Calculations on tetragonal calcium iridium gallium silicide (Ca2Ir4GaSi3) in P-4m2, tetragonal with r2SCAN yield an Im ε_inter at ħω = 3 eV of 11 and an Im ε_inter at ħω = 5 eV of 5.9.

Calculations on rhombohedral calcium rhodium phosphide (Ca2RhP) in R3m, rhombohedral with r²SCAN+rVV10 yield an Im ε_inter at ħω = 3 eV of 5.4 and an Im ε_inter at ħω = 5 eV of 3.1.

Calculations on SmRh2Si2 in I4/mmm with r2SCAN yield an Im ε_inter at ħω = 3 eV of 11 and an Im ε_inter at ħω = 5 eV of 7.0.

Calculations on orthorhombic La3Cu9Zn2 intermetallic in Immm, orthorhombic with r2SCAN yield an Im ε_inter at ħω = 0.5 eV of 114, an Im ε_inter at ħω = 0.75 eV of 59, an Im ε_inter at ħω = 1 eV of 37, an Im ε_inter at ħω = 1.25 eV of 30, an Im ε_inter at ħω = 1.5 eV of 24 and an Im ε_inter at ħω = 2 eV of 17.